Computed values

| Compound | Space group | System | experimental value | Method | Remark | Result |
|---|---|---|---|---|---|---|
| Pb2TiTaO6 | P4/mmm | - | - | GGA-PBE | doubtful | net magnetization 0.02 μB per atom |
| Cs2SiF6 | Fm-3m | at 2.5 GPa | - | GGA-PBEsol | - | lowest optical phonon frequency at Γ (imaginary shown as negative) 77.53 cm-1 |
| Mg10ZnAs | Amm2 | - | - | GGA-PBE | - | near-Fermi-level density of states (DOS, window half-width ≈ 0.4 eV) 0.383 states/eV per atom |
| SrLaGaO4 | I4mm | +1.5% biaxial strain in the (110) plane, other dimensions held | - | WC | - | calculated band gap 3.31 eV |
| W2GeSi3 | Cm | - | - | r²SCAN | - | near-Fermi-level density of states (DOS, window half-width ≈ 0.2 eV) 0.082 states/eV per atom |
| 4H-SiC | P63mc | started as P63mc | formation enthalpy -66.6 kJ/mol, or -0.345 eV/atom (4H) | GGA-PBE | - | enthalpy of formation -0.27 eV per atom |
| Ge3Si13 | Cm | -0.8% biaxial strain in the (001) plane | - | GGA-PBEsol | - | calculated band gap 0.40 eV |
| MoSnS2Te2 | P-6m2 | at 6 GPa | - | DFT-LDA | - | calculated band gap 0.00 eV |
| cubic BaZrO3 | Pm-3m | at 3 GPa | BaZrO3 (cubic perovskite, Pm-3m) at ambient pressure: smallest direct gap 5.3 eV (Γ-Γ) | GGA-PBEsol | - | calculated Eg^dir 3.317 eV |
| MoWO6 | P4mm | -1.5% uniaxial strain along [100] | - | GGA-PBEsol | - | atomic volume 13.9 Å3/atom |
| CdZnCl4 | I-4 | -1.5% biaxial strain in the (100) plane, other dimensions held | - | HSE06@PBE | - | calculated Eg^dir 4.968 eV |
| TiVO4 | Cmmm | - | - | GGA-PBEsol | - | density 4.488 g cm⁻³; mean NN distance 1.920 Å; a-axis lattice constant 6.441 Å; b-axis lattice constant 6.502 Å; c lattice constant 2.877 Å; mean distance between the titanium site and the 6 closest atoms 1.951 Å |
| MgCo2 | P63/mmc | spins ferromagnetic | - | DFT-LDA | - | enthalpy of formation -0.01 eV per atom |
| VHfS4 | C2/m | - | - | LDA (VWN) | - | near-Fermi-level density of states (DOS, window half-width ≈ 0.2 eV) 0.583 states/eV per atom; spin polarization P close to the Fermi level 83.69 %; largest local magnetic moment (spin contribution) 0.944 μ_B |
| In2Ga3Al3N8 | Pm | - | - | GGA-PBE | - | minimum first-shell distance around In 2.085 Å; longest center-to-vertex distance in the In coordination polyhedron 2.207 Å |
| W3MoSe4Te4 | Cm | +0.8% biaxial strain in the (100) plane | - | PBE+D3(BJ) | - | longest center-to-vertex distance in the Mo coordination polyhedron 2.707 Å; strain along the (100) plane normal -0.342 % |
| alpha-GaPO4 | - | - | - | GGA-PBE | doubtful | mh* (harmonic average over directions) 6.712 m0 |
| chalcopyrite ZnGeAs2 | - | +1.5% biaxial strain in the (001) plane | unstrained ZnGeAs2 (chalcopyrite, I-42d): band gap 1.15 eV (at Γ) | HSE03 | - | calculated band gap 0.70 eV |
| HfZrO4 | Pc | -1.5% biaxial strain in the (001) plane, other dimensions held | - | r²SCAN | - | mean NN distance 2.047 Å; minimum first-shell distance around O 2.008 Å; longest center-to-vertex distance in the O coordination polyhedron 2.240 Å |
| SnGe7Pb4 | P3m1 | - | - | PET-MAD-S 1.6 (machine-learned potential) | - | enthalpy of formation 0.22 eV per atom |
| MnPdNi6 | P4/mmm | - | - | DFT-LDA | - | net magnetization 0.81 μB per atom |
| RbNaPb2Cl6 | P4/mmm | - | - | HSEsol | - | calculated Eg^dir 2.227 eV |
| Y2GeSiO7 | Cm | -1.5% uniaxial strain along [001] | - | HSE06@PBE | - | calculated Eg^dir 6.152 eV |
| NbTi | Cmmm | - | - | GGA-PBEsol | - | atomic volume 16.9 Å3/atom |